DFT results

1. orthorhombic Ag3Cu2NiSn2 in Amm2: RPBE (remark: doubtful: it includes the strain energy of another functional's geometry) formation energy 0.12 eV per atom